Within r2SCAN, an O atom (bonded to 1 In, 1 Ga and 1 Zn; to 1 In, 1 Ga and 2 Zn without the defect; 1.49 Å from the defect) at an O vacancy holding one H (charge +1; as H on metal; the missing O was bonded to 2 In and 1 Ga; nearest metals Ga at 1.9 Å, In at 2.4 Å, In at 2.9 Å, Zn at 3.3 Å and Zn at 4.0 Å) in amorphous InGaZnO4 of low density (4.75 g/cm³) (remark: such values missed their lab check; a learned potential made the glass) is found to have a C_Q(¹⁷O) of 4.80 MHz and a ηQ of 0.77.